Calculations on Ti2Nb2VFe (C2/m) with DFT-r2SCAN yield a ρ_calc of 6.714 g/cm3, a nearest-neighbor distance averaged over all atoms of 2.596 Å, an a of 8.295 Å, a unit-cell edge length b of 5.453 Å, a length of lattice vector c of 4.939 Å and a lattice angle β of the conventional cell of 120.7 degrees.

Calculations on orthorhombic BeZn4S4Se (Imm2) with DFT-r2SCAN yield a ρ_calc of 4.159 g/cm3, a nearest-neighbor distance averaged over all atoms of 2.293 Å, an a of 3.766 Å, a unit-cell edge length b of 3.766 Å, a length of lattice vector c of 26.89 Å and an average nearest-neighbor distance at the 4-coordinate Be site of 2.184 Å.

With DFT-r2SCAN, we obtain for tetragonal MgNiSc2 (P4/mmm) a ρ_calc of 3.820 g/cm3, a nearest-neighbor distance averaged over all atoms of 2.902 Å, an average bond length from Mg to its 8 closest atoms of 2.902 Å and an average bond length from Ni to its 8 closest atoms of 2.902 Å.

Calculations on orthorhombic NiPtCuAl (Pmmm) with DFT-r2SCAN yield a ρ_calc of 11.38 g/cm3, a nearest-neighbor distance averaged over all atoms of 2.573 Å, an a of 3.517 Å, a unit-cell edge length b of 3.756 Å, a length of lattice vector c of 3.803 Å and an average nearest-neighbor distance at the 12-coordinate Ni site of 2.612 Å.

With DFT-r2SCAN, we obtain for hexagonal AlNi2In (P63/mmc) a ρ_calc of 7.610 g/cm3, a nearest-neighbor distance averaged over all atoms of 2.481 Å, an a of 4.053 Å, a length of lattice vector c of 7.952 Å and an average nearest-neighbor distance at the 6-coordinate Al site of 2.428 Å.

With DFT-r2SCAN, we obtain for orthorhombic WMoN (Imma) a ρ_calc of 13.41 g/cm3, a nearest-neighbor distance averaged over all atoms of 2.116 Å, an a of 4.186 Å, a unit-cell edge length b of 4.245 Å, a length of lattice vector c of 8.191 Å and an average nearest-neighbor distance at the 3-coordinate W site of 2.115 Å.

With DFT-r2SCAN, we obtain for trigonal TiTaHfRu3 (P3m1) a ρ_calc of 12.56 g/cm3, a nearest-neighbor distance averaged over all atoms of 2.691 Å, an a of 4.454 Å, a length of lattice vector c of 5.469 Å and an average nearest-neighbor distance at the 14-coordinate Hf site of 2.922 Å.

Calculations on Cd4SSe3 (R3m) with DFT-r2SCAN yield a ρ_calc of 5.336 g/cm3, a nearest-neighbor distance averaged over all atoms of 2.612 Å, an a of 4.291 Å, a length of lattice vector c of 42.08 Å and an average nearest-neighbor distance at the 4-coordinate Cd site of 2.629 Å.

With r2SCAN+rVV10, we obtain for Tl2ICl (Pm) a ρ_calc of 6.868 g/cm3, a nearest-neighbor distance averaged over all atoms of 3.109 Å, an average bond length from I to its 7 closest atoms of 3.440 Å and an average bond length from Cl to its 7 closest atoms of 3.477 Å.

With DFT-r2SCAN, we obtain for hexagonal ScPt2Ga (P63/mmc) a ρ_calc of 12.29 g/cm3, a nearest-neighbor distance averaged over all atoms of 2.642 Å, an a of 4.263 Å, a length of lattice vector c of 8.670 Å and an average nearest-neighbor distance at the 6-coordinate Ga site of 2.580 Å.

With DFT-r2SCAN, we obtain for trigonal MgZn3Se4 (P3m1) a ρ_calc of 4.718 g/cm3, a nearest-neighbor distance averaged over all atoms of 2.465 Å, an a of 4.048 Å, a length of lattice vector c of 13.30 Å and an average nearest-neighbor distance at the 4-coordinate Se site of 2.485 Å.

Calculations on tetragonal MgNbPd6 (P4/mmm) with DFT-r2SCAN yield a ρ_calc of 10.31 g/cm3, a nearest-neighbor distance averaged over all atoms of 2.755 Å, an a of 3.941 Å, a length of lattice vector c of 7.835 Å and an average nearest-neighbor distance at the 12-coordinate Nb site of 2.758 Å.